DFT results

rev-vdW-DF2 run on Al(CH3)2Cl on Al/Co-terminated CoAl(110) with 3.3 preadsorbed PF3 per nm², in-plane cell area 0.91 nm² (remark: an adsorbate has partly split) finished: shortest interfacial Al–Co bond, adsorbate Al to surface Co = 2.32 Å, minimum Al(ads)-Al(surf) bond distance = 2.97 Å, shortest interfacial Cl–Co bond, adsorbate Cl to surface Co = 2.40 Å, shortest interfacial Cl–Al bond, adsorbate Cl to surface Al = 2.58 Å, d_max(Al-C) within the adsorbate = 2.02 Å, aluminum–chlorine bond length in the adsorbate = 2.79 Å